{"compound": "GaAl3O6", "space_group": "R-3, no. 148", "system": "R-3 order with 50% unlike pairs", "method": "PBEsol", "E − E(R3 ordering) [meV per atom]": 3.243}